marcasite-type copper diselenide, (001) in-plane biaxial strain of +1.6% by WC -> D(E) averaged from about 0.2 eV below to about 0.2 eV above EF 0.482 states/eV per atom
ordered InP₀.₅As₀.₂₅Sb₀.₂₅ (Pm, monoclinic) by DFT-r2SCAN -> atomic volume 28.7 Å3/atom
In₂ScLuN₄ (Cm, monoclinic) by PET-OMAD-S (machine-learned potential) -> Voigt–Reuss–Hill shear modulus 113.8 GPa, VRH-averaged elastic modulus E 283.6 GPa, VRH Poisson's ratio 0.247, vL (polycrystal) 6.293 km/s, polycrystalline shear wave velocity 3.649 km/s, θD from elastic constants 522.5 K
Se (elemental selenium) (P3₁21, trigonal), (0001) in-plane biaxial strain of +3% by DFT (LDA) -> ΔE vs. the undeformed cell 3.839 meV atom⁻¹, mean in-plane stress (negative in compression) 1.133 GPa
Nb₂TaZrN₄ (P3m1, trigonal) by PET-MAD-S 1.6 (machine-learned potential) -> atomic volume 11.0 Å3/atom
Ni (nickel) by DFT (LDA) -> D(E) averaged from about 0.2 eV below to about 0.2 eV above EF 1.602 states/eV per atom, mean carrier speed at the Fermi energy 2.987 10⁵ m/s, spin polarization around the Fermi energy -79.76 %, Voigt–Reuss–Hill shear modulus 113.2 GPa, VRH-averaged elastic modulus E 296.4 GPa, C11 352.1 GPa [experimental value: shear modulus 76 GPa (fcc), Young's modulus 210 GPa (approximate), C11 247 GPa (fcc, 300 K)]
Zr3TiN4 (R-3m), -2% biaxial strain in the (0001) plane by DFT-PBEsol -> D(E) averaged from about 0.2 eV below to about 0.2 eV above EF 0.320 states/eV per atom, ΔE vs. the undeformed cell 13.49 meV atom⁻¹, mean in-plane stress (negative in compression) -9.982 GPa
ordered Sr₀.₅Ca₀.₅RuO₃ (I4̄2m, tetragonal) by DFT (LDA) -> atomic volume 11.3 Å3/atom